Calculated properties

MgZr3N4 (I4/mmm), arsenic substitutional on nitrogen (next to 2 Mg and 4 Zr), substitution level 1/20; LDA (remark: doubtful: it includes the strain energy of another functional's geometry); ΔE_sub 5.02 eV
α-cristobalite germanium(IV) oxide (P41212), rhodium substitutional on germanium, substitution level 1/8; r²SCAN; net spin magnetisation per cell 1.001 μ_B; largest local magnetic moment (spin contribution) 0.634 μ_B